Calculations on tetragonal ordered Cd$_{0.8}$Zn$_{0.2}$Te [No. 82] with r2SCAN+rVV10 yield a bulk modulus B$_0$ of 44 GPa.